DFT results

When O2 Sn1 Zn1 in I4mm is calculated with PBE+D3(BJ), the hole eff. mass (directional harmonic avg.) is 0.545 m₀, the c11 is 112.2 GPa, the c12 is 117.1 GPa, the c13 is 51.97 GPa and the c33 is 150.9 GPa.